Computed values

At the PBE+D3(BJ) level, trigonal Sn3TiS4Se4 in #156 ((0001) plane strained biaxially by +1.5%) shows an a of 3.739 Å, a c of 23.37 Å, a density ρ of 4.980 g/cc, a mean distance to the closest neighbouring atom of 2.616 Å, a minimum first-shell coordination distance d_min of Se of 2.632 Å and a maximum distance from Se to its first-shell neighbors of 2.705 Å.